DFT results

Formula; Symmetry; Case; Theory; Bond length H-Hf (the shortest at the defect, 96-site cell, one k-point) [Å]; Mean distance from O to 3 Hf neighbours (for the defect's O, 96-site cell, one k-point) [Å]
HfO2; Pca21; interstitial H next to interstitial O, charge -3, C1 symmetry; RPBE at r2SCAN's lattice; 1.919; 2.073